Simulation summary

SevenNet-l3i5+D3(BJ) (machine-learned potential) predicts that Ga₄In₂PSb₅ (P3m1) (same cell size and shape as In₂Ga₄PAs₅) (remark: without LO-TO splitting) has a highest zone-center phonon frequency of 423 cm⁻¹.
PBEsol predicts that In₄NAs₃ (Pmm2) has a formation energy of -0.04 eV per atom.